{"compound": "tetragonal Co2CrS4", "space_group": "P-42m", "method": "rVV10", "volume [Å³/atom]": 19.0}
{"compound": "tetragonal BaMgAl", "space_group": "I4/mmm", "system": "+1% uniaxial strain parallel to [110]", "method": "TM", "N(E) within ~0.2 eV of E_F [states/eV per atom]": 0.685, "E_strain [meV/atom]": 0.503, "applied uniaxial stress (σ > 0 for tension) [GPa]": 0.496}